* gas-phase dissociative ionization e⁻ + MoCl(NCMe) → MoCl + MeCN⁺ + 2 e⁻, NCMe: acetonitrile: PBE0-D3(BJ)//ωB97X-D3(BJ) (remark: not checked against measurements; a ground state's spin is unsure) minimum energy thermochemically required for the reaction at 0 K 13.27 eV
* amorphous In-Ga-Zn-O (In:Ga:Zn = 1:1:2), In atom (with a share of the trapped electrons; neighbours O at 2.12, 2.16, 2.19 and 2.48 Å; nearest metal Zn at 2.58 Å; 1.81 Å from the defect) at an O vacancy (charge 0; the missing O was bonded to 3 In and 1 Zn; nearest metals In at 1.8 Å, Zn at 1.8 Å, In at 2.2 Å, In at 2.9 Å and Zn at 3.7 Å): DFT-r2SCAN (remark: such values missed their lab check, which had only other elements; a learned potential made the glass) quadrupole coupling constant C_Q of ¹¹⁵In -313 MHz, asymmetry parameter of the nuclear quadrupole interaction 0.08
* CH3C(NH)NH2 adsorbed on the Al/Co termination of CoAl(110): detailed balance with unit sticking on rev-vdW-DF2 (remark: this method missed its lab check on binding energies) log10 of the thermal desorption rate constant k_des in s⁻¹ at 200 °C 0.9, log10 of the thermal desorption rate constant k_des in s⁻¹ at 300 °C 4.1, log10 of the thermal desorption rate constant k_des in s⁻¹ at 400 °C 6.3
* the reaction Ru(acac)3* + O* → Ru(CH3C(O)CHC(CH2)O)(acac)2* + OH* on Ru(0001), acac: acetylacetonate: optB88-vdW//rev-vdW-DF2 (remark: the same calculation in rev-vdW-DF2 missed its lab check; an adsorbed state has a lower form, perhaps behind a barrier; the barrier may be too low, as DFT didn't follow the whole path) reaction barrier referenced to the separately adsorbed reactants 1.11 eV
* amorphous In-Ga-Zn oxide (In:Ga:Zn = 5:1:6), O atom (neighbours Zn at 1.97 Å (which has 4 O), Zn at 2.02 Å (4 O), In at 2.11 Å (5 O), Zn at 2.12 Å (5 O)), defect-free, quenched sample 1, 1 eV broadening, energy scale calibrated to ZnO's measured peak: r2SCAN with half a core hole (remark: not checked against measurements; a learned potential made the glass) X-ray absorption cross-section σ at O K-edge peak 1 of 3 1.05 Mb, σ_abs at O K-edge peak 2 of 3 1.02 Mb, oxygen K-edge X-ray absorption cross section at peak 3 of 3 0.80 Mb
* dissociation step *CHCC → *CH + *C2 on the Al-terminated (001) facet of theta-phase CuAl2: harmonic transition-state theory on RPBE//rev-vdW-DF2 (remark: the surface itself rearranges) log₁₀ of the forward rate constant kf (s⁻¹) at 200 °C -2.3, log₁₀ of the forward rate constant kf (s⁻¹) at 300 °C 0.4, log₁₀ of the forward rate constant kf (s⁻¹) at 400 °C 2.2
* gaseous TiCl, name: titanium monochloride: B2GP-PLYP-D3(BJ)//ωB97X-D3(BJ) (remark: not checked against measurements) adiabatic ionization energy 6.96 eV, EA (vertical) 1.06 eV, AEA 1.13 eV, VDE of the anion 1.18 eV
* hexagonal Al3Y in P6_3/mmc, stoichiometric compound: RPBE + transition-state theory with r2SCAN vibrations (remark: the same calculation in r2SCAN missed its lab check on diffusion in compounds; a lower path may exist) activation energy for net-transport (non-tracer) diffusion of Y in the basal plane at 300 °C 4.89 eV, log10 D of Y (D in cm²/s, net transport, not tracer) at 100 °C, perpendicular to the c axis -63.7, log10 D of Y (D in cm²/s, net transport, not tracer) at 300 °C, perpendicular to the c axis -40.7, log10 D of Y (D in cm²/s, net transport, not tracer) at 400 °C, perpendicular to the c axis -34.3
* bare, unpassivated (110) RuAl, O atom (bonded to C; one of 3 alike) of intact adsorbed Mo(CO)6, areal coverage of 1.00 per square nanometer: RPBE ΔSCF on r2SCAN+rVV10 geometries (remark: not checked against measurements; at best metastable, as a reacted form is lower; a charge-transfer final state, so the main line may lie higher) shift in oxygen 1s binding energy, referred to the vacuum level by adding the adsorbate-free surface's work function, from that of oxygen bonded to carbon in molybdenum hexacarbonyl vapor -2.52 eV
* wurtzite CdSe, substitutional Ag impurity at the Cd site: r2SCAN+rVV10 Bader charge of the Ag atom in charge state -1 0.31 e
* α-quartz SiO2 in P3_221, complex of a substitutional Ge impurity at the Si site and interstitial F, spin-1/2 center with charge 0 and roughly C1 symmetry: DFT-HSE06 (remark: HSE06, which gave the structure, may spread the hole too far) combined contribution of all fluorine atoms to the net spin magnetisation 0.23 electrons, combined contribution of all germanium atoms to the net spin magnetisation -0.01 electrons, combined contribution of all oxygen atoms to the net spin magnetisation 0.79 electrons, combined contribution of all silicon atoms to the net spin magnetisation -0.01 electrons
* shorted metal-ferroelectric-metal structure of Pca2_1 Hf0.5Zr0.5O2(001) with W(110) as top and bottom electrodes, t = 8 cation layers, ordered alloy, bcc W strained to film, monodomain, abrupt interfaces, P = 0 for cubic fluorite, +1/2 O per outermost cation at top interface, P up (toward top): HSE06 band edges on the r2SCAN+rVV10 line-up (remark: this method missed its lab check) electron Schottky barrier height with polarization pointing away from the interface 1.96 eV, n-type Schottky barrier with polarisation pointing towards the interface 1.83 eV, p-type Schottky barrier with polarisation pointing away from the interface 3.82 eV, hole SBH at the interface on the head side of the polarization vector 3.94 eV
* an isolated pair of neutral Ga and Kr atoms, lowest electronic state found, head-on collision, by centre-of-mass energy: scalar-relativistic ωB97M-V (remark: not checked against measurements) distance of closest approach at 1000 eV 0.603 angstrom, distance of closest approach at 3000 eV 0.4188 angstrom
* amorphous InGaZnO4 of low density (5.24 g/cm³), O atom (bonded to 1 In and 3 Zn at 1.92 to 2.07 Å), defect-free, quenched sample 3: LAK on r2SCAN geometries (remark: such values missed their lab check; a learned potential made the glass) C_Q(¹⁷O) 1.43 MHz
* periclase (MgO), interstitial H: r2SCAN with HSE06 band edges zero-phonon line energy E_ZPL for capture of a hole by the defect with charge -1 4.35 eV, Franck–Condon shift for hole capture at charge -1 1.91 eV, mean phonon energy Eph for capture of a hole by the -1 charge state 66 meV, lower bound on the Huang–Rhys factor S for hole capture in charge state -1 29.0, classical activation barrier to radiationless hole capture at a centre of charge -1 0.78 eV, free-to-bound emission linewidth at 300 K (hole capture in charge state -1) 0.90 eV
* gas-phase dissociative ionization e⁻ + SiF4(PMe3) → SiF3(PMe3)⁺ + F + 2 e⁻: B2GP-PLYP-D3(BJ)//ωB97X-D3(BJ) (remark: not checked against measurements) minimum energy thermochemically required for the reaction at 0 K 11.28 eV
* removal of NSi2H6 from gaseous SiH3(NSi2H6) to leave SiH3: ωB97M-V//ωB97X-D3(BJ) (remark: not checked against measurements) bond strength (BDE, 0 K) 4.68 eV
* bare Mo(110) surface, reaction C5H13O2Si* → C3H7* + C2H6O2Si* at a full inhibitor layer of trimethoxy(propyl)silane (bound by Si(nPr)(OMe)3 → SiC5H13O2* + CH2O* + ½ H2; 2.0 per nm²), A = 1.54 nm² per cell: transition-state theory on r2SCAN+rVV10 (remark: this method missed its lab check on layers' densities and losses; a higher saddle may lie on the way; other bonds change too; the products may lie far above their lowest places) log10 of the reverse rate constant in s⁻¹ at 250 °C 7.6
* OH- and H-passivated Si(100)-2×1 (one of each per dimer, OH lining one side of the row and H the other), B atom (in BCl2; bonded to 2 Cl, and to O of the surface) of reacted BCl3 (split into BCl2HO (with OH from the slab, with no bond to the surface) and Cl (on Si)), areal coverage of 0.85 per square nanometer: PBEsol ΔSCF on r2SCAN+rVV10 geometries (remark: its lab check passed, but had no case like this; other products may be lower) EB(B 1s) (adsorbate-free surface E_vac = 0, calibrated to one experimental line) 197.46 eV
* gas-phase reaction CH3CHCO → CH3CH + CO: optB88-vdW//PBE0-D3(BJ) (remark: not checked against measurements) ΔHr(T = 298 K) 328.9 kJ mol⁻¹
* wurtzite GaN with Ca on 25% of the cation sites and Ta on 12.5% of the cation sites, stress-free, one quasi-random Ga30Ca12Ta6N48 cell: r2SCAN+rVV10 (remark: not checked against measurements) lattice constant a 3.354 angstrom, unit-cell edge c 5.404 angstrom
* Rh(CH3)Cl2/Rh(111): rev-vdW-DF2 Bader charge on the adsorbate (net) -0.46 e, ΔΦ upon adsorption (1 adsorbate per 1.01 nm²) -0.37 eV, highest-frequency harmonic mode of the adsorbate 3052 1/cm
* monoclinic Ca5Au4 in P2_1/c, DFT-r2SCAN optimised structure, c0 < a0 < b0: DFT-r2SCAN vF (Fermi-surface average) 4.33 ×10⁵ m/s
* gas-phase dissociative ionization e⁻ + Ag(MeCp) → Ag + MeCp⁺ + 2 e⁻: ωB97M-V//ωB97X-D3(BJ) (remark: not checked against measurements; a ground state's spin is unsure) minimum energy thermochemically required for the reaction at 0 K 9.43 eV